First-principles data

ordered Ru2Si1.5Ge1.5 (#21) by TPSSh (remark: doubtful: it includes the strain energy of another functional's geometry) → mixing energy relative to Ru2Ge3 and Ru2Si3 in the P-4c2 structure 22.81 meV atom⁻¹